Computed values

Sc4Si2TeSe (P2/m) | DFT (PBEsol) | mixing enthalpy with respect to R-3m Sc2SiTe and R-3m Sc2SiSe 17.27 meV per atom